DFT results

PuIn₃ [Pm3̄m]
functional: DFT (LDA)
density of states within about 0.4 eV of the Fermi energy: 1.537 states/eV per atom
highest spin moment of any atom: 5.121 μ_B

Ni2Cu2Al3 [I4mm]
functional: TM
density of states within about 0.2 eV of the Fermi energy: 0.345 states/eV per atom

L10 TiIr, -0.8% uniaxial strain along [001]
functional: DFT-HSE06
density of states within about 0.2 eV of the Fermi energy: 0.593 states/eV per atom
mean carrier speed at the Fermi energy: 5.673 10⁵ m/s
tension-positive uniaxial stress: -1.997 GPa

AgCd₂AlSe₄ [P1], P1 order with 58% unlike pairs
functional: DFT-PBEsol
relative energy E_rel (reference: Cm ordering): -9.039 meV atom⁻¹

ZnNb₂Se₆ [C2/m]
functional: rVV10
mean Zn-site bond distance (CN = 4): 2.583 Å

HfNbSe₄ [P3̄m1]
functional: optB88-vdW
density of states within about 0.4 eV of the Fermi energy: 0.399 states/eV per atom

V₂Ir [I4/mmm]
functional: HSE12s
density of states within about 0.2 eV of the Fermi energy: 0.836 states/eV per atom
mean carrier speed at the Fermi energy: 4.247 10⁵ m/s

In₂AlGaSe₆ [R3m], +1.5% uniaxial strain along [11-20], other dimensions held
functional: r2SCAN+D3(BJ)
electron band mass: 0.16 mₑ

Zr₂GeAs₃ [P4̄m2]
functional: DFT-PBEsol
softest optical mode frequency at q = 0 (negative if unstable): 73.24 1/cm

AgAlO₂ [P6₃/mmc], +3.6% shear strain between [11-20] and [1-100]
functional: DFT (LDA)
theoretical smallest direct gap: 2.537 eV

MnPdP [P6̄2m], spins parallel
functional: DFT-PBEsol
density of states within about 0.2 eV of the Fermi energy: 0.719 states/eV per atom
spin polarization near the Fermi level: -18.36 %
highest spin moment of any atom: 2.818 μ_B

Mg3S2Te [P63mc]
functional: DFT-HSE06
theoretical energy gap: 2.35 eV

In3As2Sb [P-3m1], -1.2% uniaxial strain along [0001]
functional: AM05
density of states within about 0.2 eV of the Fermi energy: 0.476 states/eV per atom

Hf₂FeNi₉ [P4/mmm]
functional: DFT-r2SCAN
average volume per atom: 12.0 Å3/atom

Hf4MnPd3 [P4/mmm]
functional: DFT-r2SCAN
average volume per atom: 17.4 Å3/atom

ZrTiAg8 [C2/m]
functional: DFT-PBEsol
elastic-constant Debye temperature TD: 260.8 K

BaMg2LaCo [P4/mmm]
functional: DFT-PBEsol
density of states within about 0.2 eV of the Fermi energy: 0.761 states/eV per atom
Voigt–Reuss–Hill shear modulus: 22.54 GPa
polycrystalline Young's modulus (Hill): 56.34 GPa
single-crystal elastic constant C11: 76.00 GPa
single-crystal elastic constant C12: 2.76 GPa
single-crystal elastic constant C13: 21.09 GPa

Y₃In₃Se₂S₄ [P1]
functional: GW (G₀W₀@r2SCAN)
theoretical smallest direct gap: 1.642 eV

Cd₂GeSe₄ [Aem2]
functional: DFT-r2SCAN
average volume per atom: 27.3 Å3/atom

CdMnS₂ [Cm], -1% biaxial strain in the (100) plane
functional: DFT-HSE06
highest spin moment of any atom: 4.400 μ_B

TiNbNi₂Cd₂ [P3̄m1]
functional: DFT (LDA)
density of states within about 0.2 eV of the Fermi energy: 0.543 states/eV per atom

Li₈WSe₃O₁₆ [P2]
functional: DFT (LDA)
ΔHf: -1.82 eV per atom

TaW₆Al [R3̄m]
functional: PET-OMat-S (machine-learned potential)
remark: without LO-TO splitting
highest Γ-point phonon frequency: 302 1/cm

NiAs-type IrSn, at 6 GPa
functional: DFT-HSE06
density of states within about 0.2 eV of the Fermi energy: 0.273 states/eV per atom
mean carrier speed at the Fermi energy: 10.63 10⁵ m/s